{"compound": "interstitial-type O defect near the boundary of non-crystalline SiO2 on non-crystalline InGaZnO4", "system": "3.0 Å from interface 2 in a-InGaZnO4, coordinated by 1 In and 1 O in the +1 charge state and by 3 In in the -2 charge state", "method": "DFT (r2SCAN)", "remark": "one site in one model; shallow levels aren't counted; includes a wider rearrangement of the stack; its depth differs with its charge", "stable charge state at the VBM of amorphous InGaZnO4 [e]": 1, "stable charge state at the CBM of amorphous InGaZnO4 [e]": -2}
{"compound": "S-decorated O vacancy near the interface of amorphous Al2O3 on amorphous InGaZnO4", "system": "z = 1.5 Å into amorphous InGaZnO4, with z = 0 at interface 1", "method": "TASK", "remark": "one site in one model; shallow levels aren't counted", "stable charge state at the VBM of amorphous InGaZnO4 [e]": 2, "stable charge state at the CBM of amorphous InGaZnO4 [e]": 0.00}